First-principles data

Calculations on C16H12I2N4O2 in P-1 with r²SCAN+rVV10 yield a nearest neighbours (H–O) of 1.01 Å, a nearest neighbours (C–H) of 1.08 Å, a nearest neighbours (N–N) of 1.25 Å, a nearest neighbours (C–O) of 1.33 Å, a nearest neighbours (C–N) of 1.34 Å and a nearest neighbours (C–C) of 1.38 Å.
Calculations on HfPtAl2 in Cmcm with r2SCAN yield a nearest neighbours (Pt–Al) of 2.50 Å and a nearest neighbours (Hf–Pt) of 2.74 Å.